DFT results

Compound	System	Functional	Remark	d(O–Zn) [angstrom]	Distance from surface O to the bonded Si atom of the adsorbate [angstrom]
wurtzite (B4) ZnO with a bare (10-10) surface	surface O atom (bonded to 2 Zn, and to Si of the adsorbate; level with the adsorbate-free surface's top heavy atom) beside reacted SiH4 (split into SiH3 (on O) and H (on Zn)), 0.75 nm⁻² coverage	r2SCAN+rVV10	other products may be lower	2.03	1.65